{"formula": "α-cristobalite SiO2(101) with a single-silanol density of 4.9 nm⁻²", "case": "band of the bend of CH bonded to two C (mixed with the C-C stretch of CH bonded to two C; the highest in wavenumber of 7 such; one mode per cell) at the reacting site after the step O-H* + SiPh(OMe)3 → O-SiPh(OMe)2* + MeOH, 1.6 nm² surface cell", "xc": "PBEsol", "remark": "not checked against measurements; the product may have lower forms; rough, from few k-points", "sum of the two in-plane components of the infrared intensity per cell [km/mol]": 8.3}
{"formula": "NO adlayer/ε-TaN(10-11) (N-terminated)", "case": "supercell area of 1.12 nm²", "xc": "RPBE//rev-vdW-DF2", "remark": "not checked against measurements", "average adsorption energy per adsorbate at a coverage of 0.9 nm⁻² (negative if bound) [eV]": -3.59, "average adsorption energy per adsorbate at a coverage of 1.8 nm⁻² (negative if bound) [eV]": -3.60, "average adsorption energy per adsorbate at a coverage of 2.7 nm⁻² (negative if bound) [eV]": -3.45, "average adsorption energy per adsorbate at a coverage of 3.6 nm⁻² (negative if bound) [eV]": -3.33, "average adsorption energy per adsorbate at a coverage of 4.5 nm⁻² (negative if bound) [eV]": -2.85}
{"formula": "one F-for-Si substitution 2.7 Å deep in IrSi(011) with Si termination", "case": "indexed with b < a < c", "xc": "RPBE on rescaled rev-vdW-DF2 geometries", "remark": "the same calculation in rev-vdW-DF2 missed its lab check on pure metals", "E_f(F_Si) vs. HF(g) − 0.5 H2(g) and solid Si [eV]": 5.15, "energy of the impurity at this site relative to the same kind of site 4.5 Å deep (negative means more stable here) [eV]": 0.48}
{"formula": "Si-N bond breaking by H2O (H3PO4-assisted, aqueous, Si3N4 cluster model Si(NHSiH3)2(OH)-NHSiH3)", "case": "3 additional explicit H₂O, etchant at 1 mol L⁻¹, associative reaction path", "xc": "ωB97M-V/SMD//B3LYP-D4", "remark": "this method missed its lab check; the vibrations don't confirm a saddle", "Gibbs free energy at 25 °C of the fifth transition structure (breaking Si–O bond) referenced to the infinitely separated reactants [kJ mol⁻¹]": 45.6}
{"formula": "the reaction Al(Me-amd)(CH3)* → Al(CH3)* + Me-amd* on Al/Ni-terminated NiAl(110)", "case": "Me-amd: N,N'-dimethylacetamidinate", "xc": "optB88-vdW//rev-vdW-DF2", "remark": "the same calculation in rev-vdW-DF2 missed its lab check; DFT didn't follow the whole path", "transition-state energy relative to the adsorbed reactant [eV]": 0.62}
{"formula": "amorphous HfO2 on an amorphous In3GaZn2O8 substrate", "case": "Zn atom (bonded to 3 O at 1.87 to 2.06 Å and 1 N at 1.94 Å; bonded to the added N; 1.3 Å into the amorphous In3GaZn2O8 from the interface) at N on O's site with added H (charge +2; 1.6 Å into the amorphous In3GaZn2O8 from the interface) in a stack", "xc": "HSE06", "remark": "one small model of the interface; includes a wider rearrangement of the stack; a lower structure may be missing", "ground-state intrinsic atomic orbital charge q_IAO of Zn [e]": 1.53}
{"formula": "Mo-site Al in the Mo(110)/a-Al2O3/Mo(110) junction enriched in O by 6.2 atoms/nm²", "case": "interface 1, 1.0 Å from the electrode's outermost plane, site bonded to 6 Mo and 3 O, 8.9×10¹³ /cm²", "xc": "LAK", "remark": "one site in one model", "atoms-in-molecules (AIM) net charge on the aluminum atom [e]": 1.88}
{"formula": "F atom loss from gaseous SF2 to form SF", "xc": "B2GP-PLYP-D3(BJ)//ωB97X-D3(BJ)", "remark": "not checked against measurements", "bond cleavage energy at 0 K [eV]": 3.70}
{"formula": "tetragonal CuAl2", "sg": "I4/mcm, No. 140", "case": "bound He–vacancy pair, with the vacancy on the Al site,", "xc": "PBEsol on rescaled r2SCAN geometries", "remark": "not checked against measurements", "log10 of the vacancy-to-host-atom ratio at which half of the helium is trapped at 100 °C": -19.7, "log10 of the vacancy-to-host-atom ratio at which half of the helium is trapped at 400 °C": -11.2, "log10 of the vacancy-to-host-atom ratio at which half of the helium is trapped at 800 °C": -7.2}
{"formula": "clean RuAl(110) slab", "case": "N atom (bonded to 2 C and Si, and to Ru of the surface; one of 2 alike) of intact adsorbed SiMe2(NMe2)2, adsorbed at a surface density of 1.00 × 10¹⁴ per cm²", "xc": "PBEsol ΔSCF on r2SCAN+rVV10 geometries", "remark": "its lab check passed, but had no case like this; the hole is probably overscreened in this small cell", "N 1s XPS peak position on a Fermi-referenced binding-energy scale calibrated with one measured line [eV]": 399.76}
{"formula": "amorphous Al2O3 with 7.2 OH per nm²", "case": "N atom (bonded to C and N, and to Al of the surface) of intact adsorbed 1,2,4-triazole, coverage 0.90 per nm²", "xc": "r2SCAN ΔSCF on r2SCAN+rVV10 geometries", "remark": "one small patch, and a learned potential made the glass; the surface is metastable, as it has a lower form", "binding energy E_b of the nitrogen 1s level with respect to the vacuum level of the surface without adsorbates (calibrated to one measured line) [eV]": 406.07}
{"formula": "Si-Ge bond oxidation in an aqueous medium with HO2⁻ as the oxidant (SiGe represented by a Si(GeH3)2F-GeH3 cluster)", "case": "with 3 extra water molecules treated explicitly, 1 mol L⁻¹ etchant, oxidation via a multistep mechanism", "xc": "r2SCAN-D4/SMD//B3LYP-D4", "remark": "this method missed its lab check", "G(reactant complex) − G(separated reactants) at 25 °C [kJ mol⁻¹]": 20.7, "ΔG of the adduct intermediate with respect to the separate reactants at 25 °C [kJ mol⁻¹]": -26.4, "G_rel of TS2 (Ge–O formation, Si–Ge and O–O scission, H-transfer, 25 °C, zero at isolated reactants) [kJ mol⁻¹]": -33.6, "G_rel of the product complex (25 °C, reference: infinitely separated reactants) [kJ mol⁻¹]": -447.4}
{"formula": "clean TiN(100) slab", "case": "Ta atom (bonded to 5 N, and to N of the surface) of intact adsorbed Ta(NMe2)5, adsorbed at a surface density of 0.86 × 10¹⁴ per cm²", "xc": "r2SCAN ΔSCF on r2SCAN+rVV10 geometries", "remark": "not checked against measurements; less sure for a transition metal in a compound", "core-level Ta 4f7/2 binding-energy shift (relative to Ta bonded to 5 N in gaseous Ta(NMe2)5, after adding the adsorbate-free surface's work function) [eV]": -2.23, "initial-state part of the Ta 4f7/2 shift (relative to Ta bonded to 5 N in gaseous Ta(NMe2)5, after adding the adsorbate-free surface's work function) [eV]": 0.67, "final-state (screening) part of the Ta 4f7/2 shift (relative to Ta bonded to 5 N in gaseous Ta(NMe2)5, after adding the adsorbate-free surface's work function) [eV]": -2.90}
{"formula": "gaseous GaMe(hfac)", "case": "name: (hexafluoroacetylacetonato)(methyl)gallium", "xc": "ωB97M-V without VV10//ωB97X-D3(BJ)", "permanent dipole moment (PDM) [D]": 5.35}
{"formula": "gas-phase reaction HfCp2Cl2 + HOSiH2OSiH2OH → Hf(OSiH2OSiH2OH)Cp2Cl + HCl", "case": "second reactant: a molecular model of a pair of neighbouring silanols; surface modeled: silica", "xc": "ωB97M-V//ωB97X-D3(BJ)", "remark": "not checked against measurements; the saddle lies below the separated products; a proton relay through the neighboring OH wasn't searched, and can be far lower; a lower saddle may exist", "Δ‡H at 298 K (singlet PES, referenced to separated reactants) [kJ mol⁻¹]": -16.2}
{"formula": "self-trapped holes (a peroxide at charge +2) in amorphous In-Ga oxide (In:Ga = 3:1)", "case": "on atoms within a few Å of an O site at the top of the valence band, originally bonded to Ga at 1.82 Å, In at 2.06 Å, In at 2.10 Å", "xc": "r2SCAN", "remark": "a learned potential made the glass; not checked against measurements, and a related check on crystals missed; a single hole may be bound too weakly; one site in one model; includes a lasting rearrangement of the glass", "defect correlation energy U_eff [eV]": -0.45}
{"formula": "Si(001)-(2×1):H surface, apart from the reacting sites", "case": "reaction SnH4(g) → SnH3* + H* (dissociative adsorption; SnH3 goes to the Ge atom and H to the Si atom) at the two atoms of one dimer (bare Si and bare Ge), 2.36 nm² supercell", "xc": "ωB97M-V//r2SCAN+rVV10", "remark": "r2SCAN+rVV10 missed its lab check on barriers", "surface reaction barrier from the adsorbed reactant, E_act [eV]": 0.14, "TS energy vs. separated reactants [eV]": -0.59, "reverse activation energy [eV]": 2.03, "E_a,overall (largest energy increase from any state to a later one) [eV]": 0.14}
{"formula": "W/o-Hf0.5Zr0.5O2/W stack in short circuit ((001)-oriented Pca2_1 film, (110)-oriented metal)", "case": "8 cation planes, ordered cation sublattice, film's in-plane lattice imposed on bcc W, abrupt monodomain model, P taken from the cubic fluorite reference, top-interface N excess of 1/2 per topmost cation", "xc": "r2SCAN+rVV10", "remark": "not checked against measurements", "change in mean electron barrier of both interfaces on polarization reversal (P_up − P_down) [eV]": -0.13, "net energy change on reversing the polarization from down to up [J m-2]": -0.01, "bias V_TE on the top electrode for degenerate ±P states (linear approximation) [V]": 0.01}
{"formula": "amorphous mixed oxide of indium, gallium and zinc in the atomic proportions 1:3:2", "case": "In atom (neighbours O at 2.07, 2.13, 2.16, 2.17 and 2.22 Å; nearest metal Ga at 2.97 Å; 5.39 Å from the defect) at an O vacancy holding one H (charge 0; as H on metal; the missing O was bonded to 2 Ga and 1 Zn; nearest metals Zn at 1.4 Å, Ga at 1.9 Å, Ga at 2.3 Å, Zn at 3.1 Å and Zn at 3.7 Å)", "xc": "LAK on r2SCAN geometries", "remark": "not checked against measurements; a learned potential made the glass; the isotropic part lacks core polarization; this form is never the stable one in HSE06", "Fermi contact term for ¹¹⁵In [MHz]": 34.4, "principal hyperfine parameter A_ii of ¹¹⁵In (smallest in magnitude) [MHz]": 31.9, "principal ¹¹⁵In hyperfine coupling constant of intermediate magnitude [MHz]": 32.1, "¹¹⁵In HFCC (largest-magnitude principal component) [MHz]": 39.1}
{"formula": "SiBCN (amorphous, 8 at% H, model formula Si28B24N54C8H10)", "case": "one Kr atom, at one cell's bottleneck, in a ring of 5 Si, 2 B, 2 C and 5 N atoms, centred 1.85 Å from the nearest atom of the undisturbed glass, closest contact Kr to B 2.52 Å", "xc": "transition-state theory on r2SCAN+rVV10", "remark": "not checked against measurements; the glass is a bond-switching model; may hold only below about 10^5 Pa; uncertain by an order of magnitude or more; a real film may be far more permeable", "log10 of that cell's dilute-gas permeability in mol/(m s Pa) at 25 °C": -48.8}
{"formula": "GaAs", "sg": "F-43m", "case": "in tension along [110], other stresses relaxed", "xc": "PBEsol", "Cauchy stress at 1% tensile strain [GPa]": 1.12, "Cauchy stress at 2.5% tensile strain [GPa]": 2.61, "Cauchy stress at 5% tensile strain [GPa]": 4.89, "Cauchy stress at 7.5% tensile strain [GPa]": 6.82, "Cauchy stress at 10% tensile strain [GPa]": 8.44, "Cauchy stress at 12.5% tensile strain [GPa]": 9.75}
{"formula": "Ag_i in amorphous As2Se3", "case": "E_F = E_g/2 above the VBM", "xc": "r2SCAN+rVV10 on r2SCAN geometries", "remark": "the same calculation in r2SCAN missed its lab check; a learned potential made the glass; no lower charge was tried; the guest binds to a flaw of the glass in some cells", "thermodynamically stable charge state [e]": -1}
{"formula": "the gas-phase dissociative electron attachment e⁻ + AsH2(CF3) → AsH(CF3) + H⁻", "xc": "r2SCAN-D4//ωB97X-D3(BJ)", "remark": "not checked against measurements", "thermochemical reaction threshold ΔE(0 K) [eV]": 2.39}
{"formula": "amorphous mixed oxide of indium, gallium and zinc in the atomic proportions 1:1:2", "case": "O atom (neighbours Zn at 1.99 Å (which has 4 O), Zn at 2.06 Å (4 O), In at 2.10 Å (5 O), In at 2.12 Å (4 O); 2.98 Å from the defect) at an O vacancy holding one H (charge 0; as H on metal; the missing O was bonded to 1 In and 3 Zn; nearest metals Zn at 1.7 Å, In at 1.9 Å, Zn at 2.1 Å, Zn at 2.6 Å and Zn at 3.5 Å)", "xc": "r2SCAN", "remark": "not checked against measurements; a learned potential made the glass; it may ionize in a larger cell; this form is never the stable one in HSE06", "¹⁷O isotropic hyperfine coupling constant [MHz]": -50.7, "oxygen-17 principal hyperfine parameter A of smallest magnitude [MHz]": -42.6, "principal ¹⁷O hyperfine coupling constant of intermediate magnitude [MHz]": -42.8, "principal value of A(¹⁷O) with the largest magnitude [MHz]": -66.5}
{"formula": "O vacancy in the vicinity of the a-InGaZnO4/a-SiO2 interface (model no. 2)", "case": "at a depth of 0.5 Å in amorphous InGaZnO4 from interface 1, with 1 In, 1 Si and 1 Zn nearest neighbors, E_F = E_VBM of a-InGaZnO4, relative to molecular O2", "xc": "r2SCAN", "remark": "one site in one model; includes a wider rearrangement of the stack; not converged with the cell's size; not checked against measurements", "formation energy for a defect charge of +1 [eV]": 3.37, "formation energy for a defect charge of 0 [eV]": 5.04}
{"formula": "an isolated pair of neutral O and Y atoms", "case": "lowest electronic state found, relative to the separate atoms", "xc": "scalar-relativistic PBE0", "remark": "not checked against measurements", "V(r = 0.15 Å) [eV]": 10303.3, "V(r = 0.2 Å) [eV]": 6035.9, "V(r = 0.25 Å) [eV]": 3855.1, "V(r = 0.3 Å) [eV]": 2539.2, "V(r = 0.35 Å) [eV]": 1729.0, "V(r = 0.4 Å) [eV]": 1216.6}
{"formula": "the gas-phase reaction [Nb(OH)5]2 → 2 Nb(OH)5", "xc": "a collision-limit estimate on PBE0-D3(BJ)", "remark": "not checked against measurements", "upper-bound log10 k(p→∞) at 200 °C, with k in s⁻¹": 7.8, "upper-bound log10 k(p→∞) at 300 °C, with k in s⁻¹": 10.2, "upper-bound log10 k(p→∞) at 400 °C, with k in s⁻¹": 11.9}
{"formula": "single Ir adatom at an A-type step on Ir(111) with 50% Al in the edge row, at every other site", "xc": "transition-state theory on PBEsol with r2SCAN+rVV10's prefactor", "remark": "the same calculation in r2SCAN+rVV10 missed its lab check on barriers; the adatom is metastable, as it's lower once it enters or rearranges the surface; the added element's arrangement is assumed", "hopping rate per path along the step edge, at its foot, at 25 °C [s⁻¹]": 1e-11, "hopping rate per path along the step edge, at its foot, at 100 °C [s⁻¹]": 5.1e-07, "hopping rate per path along the step edge, at its foot, at 250 °C [s⁻¹]": 0.12, "hopping rate per path along the step edge, at its foot, at 400 °C [s⁻¹]": 110}
{"formula": "polar orthorhombic (Pca21) ZrO2 with Sc on 6.25% of the cation sites and compensating vacancies on 1.56% of the O sites", "case": "(001) film at -2% biaxial strain, one quasi-random Zr30Sc2O63 cell, uniform polarization reversal through the tetragonal structure", "xc": "LDA", "remark": "not checked against measurements", "ferroelectric switching energy barrier [meV per formula unit]": 23.3, "E_reversed − E_initial (dopants fixed in place) [meV per formula unit]": 4.5, "spontaneous polarization P_s (half the switched charge along c) [μC cm⁻²]": 56.6}
{"formula": "cubic Ag", "sg": "Fm-3m, No. 225", "xc": "r2SCAN + spin-orbit coupling", "remark": "not checked against measurements", "electron-phonon coupling strength λ": 0.141, "transport lambda from the Eliashberg transport spectral function, 2∫α²_trF(ω)/ω dω": 0.132, "ω_log [meV]": 12.1, "lab value": "electron–phonon coupling constant 0.1 (empirical, from tunnelling, Tc and specific heat)"}
{"formula": "single-layer PtSe2 stacked on polar single-layer Ga2S3 with the α-In2Se3 structure", "case": "1×1/1×1 interface, polar sheet strained to commensurability, its P toward PtSe2, contact on its CN = 4 side", "xc": "rev-vdW-DF2 with spin-orbit coupling", "remark": "not checked against measurements", "valence band offset (PtSe2 VBM minus polar-layer VBM) [eV]": 0.261, "PtSe2 VBM vs. vacuum below the polar layer [eV]": -6.839, "CBO (PtSe2 CBM minus polar-layer CBM) [eV]": -0.130, "lowest conduction-band energy of PtSe2 referred to the vacuum on the polar-layer side of the heterostructure [eV]": -5.679}
{"formula": "fluorinated bixbyite In2O3(111), with 3.4 F per nm²", "case": "reaction In* + F* + Sn(acac)2(g) → In(acac)* + SnF(acac)(g) at a top In atom (originally bonded to 3 O and 3 F), 1.78 nm² cell", "xc": "HSE06-D3(BJ)//r2SCAN+rVV10", "remark": "not checked against measurements; a state may be metastable", "energy of reaction for ligand uptake [eV]": -0.65}